Simulation summary

With r2SCAN+rVV10, we obtain for the band of the C-C stretch of CH3 bonded to C (mixed with the rock of CH3 bonded to C; bend of CH bonded to two C and Ru; one mode per cell) at the reacting site after the step O-H* + Ru(EtCp)(dmpd) → O-Ru(EtCp)* + Hdmpd (dmpd = 2,4-dimethylpentadienyl) on α-cristobalite SiO2(101) with 4.9 single silanols per nm² (1.6 nm² cell) (remark: the product may have lower forms) a mean length of the bonds involved in the stretch of 1.525 Å, a longitudinal interatomic force constant (Cartesian IFC) of the bond of 18.3 eV/Å² and a participation of the named motion in the band of 27 %.
With r2SCAN+rVV10, we obtain for the band of the antisymmetric Ge-H stretch of GeH3 bonded to Si (one mode per cell) at the reacting site after the step GeH4(g) → GeH3* + H* (at two bonded surface atoms (bare Si and bare Si)) on otherwise H-covered Si(110) (1.3 nm² cell) (remark: the product may have lower forms) a mean length of the bonds involved in the stretch of 1.532 Å and a longitudinal interatomic force constant (Cartesian IFC) of the bond of 15.5 eV/Å².